ωB97M-V//ωB97X-D3(BJ) gives the gas-phase dissociative electron attachment e⁻ + ReO2(OH) → ReO(OH)⁻ + O (remark: not checked against measurements) a minimum energy thermochemically required for the reaction at 0 K of 5.06 eV.